Simulation summary

Formula	Symmetry	System	Method	Shear modulus (VRH average) [GPa]	Hill Young's modulus E_H [GPa]	Maximum zone-centre phonon frequency ω_max of the modelled cell [cm-1]	Hill-averaged Poisson ratio	Polycrystalline longitudinal elastic wave velocity v_l [km s⁻¹]	Polycrystalline transverse sound velocity [km s⁻¹]
Ti₄ZnGaN₂	P6̄m2, no. 187	superlattice with 1/1 periodicity	PET-OMAD-S (machine-learned potential)	88.06	219.1	620.1	0.244	6.687	3.891